crystal  space group  theory  energy of formation [eV/atom]
monoclinic Sn3Ge3Se4Te2  Cm, no. 8  SOGGA  -0.28
tetragonal Ta2CoRu5  I4/mmm, no. 139  SevenNet-0 (machine-learned potential)  -0.18